With r2SCAN+U, we obtain for LuCu3O4 (space group Pm-3n) a bulk modulus of 182 GPa.
With r2SCAN meta-GGA, we obtain for Li₆Ni₂CuN₃ (space group C2/m) a bulk modulus of 82 GPa.
Calculations on Bi2S3 (space group R-3m) with r2SCAN+rVV10 yield a bulk modulus of 35 GPa. Experiment gives Bi2S3 (Pnma) a bulk modulus of 36.6 GPa.
With r2SCAN meta-GGA, we obtain for IrO2 (space group Pa-3) a bulk modulus of 321 GPa.
With r2SCAN+rVV10, we obtain for AgPSe (space group Pnma) a bulk modulus of 56 GPa.
With r2SCAN meta-GGA, we obtain for Zr₄NbWN₆ (space group Pm) a bulk modulus of 288 GPa.
Calculations on ilmenite-type NiMnO₃ with r2SCAN meta-GGA yield a bulk modulus of 215 GPa.
With r2SCAN+U, we obtain for VP2O6 (space group C2/c) a bulk modulus of 67 GPa.